Calculated properties

Calculations on the SrMg$_{2}$Ag$_{4}$(100) surface (space group I4/mmm, no. 139) (slab thickness = 3.6 Å) with r2SCAN+SOC yield a workfunction of 4.23 eV.

With hybrid DFT (HSE06), we obtain for the HgZnS$_{2}$(010) surface (space group Cm, no. 8) (slab thickness = 9.8 Å) a calculated bandgap of 2.19 eV.